Calculated properties

Calculations on monoclinic chromium vanadium telluride CrV2Te4 in #8 with r2SCAN+rVV10 yield an energy of formation of -0.6 eV per atom.